Calculated properties

| compound | symmetry | method | remark | Pd3Si4–Ni3Si4 mixing energy (C2/m endmembers as reference) [meV atom⁻¹] |
|---|---|---|---|---|
| NiPd2Si4 | C2/m | HSE06 | doubtful: it includes the strain energy of another functional's geometry | -0.822 |